DFT results

| Formula | Case | Method | Remark | Shortest bond from adsorbate O to surface Ru [Å] |
|---|---|---|---|---|
| incoming O atom adsorbed on Ru(0001) with 5.9 CO per nm² already on the surface | cell cross-section 1.02 nm^2 | rev-vdW-DF2 | - | 1.99 |
| RuO4 on clean RuO2(110) | coverage 0.85 × 10¹⁴ cm⁻², molecular state | vdW-DF2 | - | 2.01 |
| O2 on clean RuAl(110) | coverage 1.00 × 10¹⁴ cm⁻², molecular state | vdW-DF2 | at best metastable, as a reacted form is lower in r2SCAN+rVV10 | 1.97 |